Simulation summary

* Mn6Cu2CO (space group P4/mmm): DFT (PBE) V/N 12.1 Å³/atom
* trigonal Sc$_{2}$AlN$_{3}$ (space group P-3m1): DFT (PBEsol) V/N 10.2 Å³/atom